DFT results

| Compound | Space group | Method | net spin moment [μ_B/atom] |
|---|---|---|---|
| Ge₃Ni₂O₈ | C2/m | r²SCAN+U | 0.00 |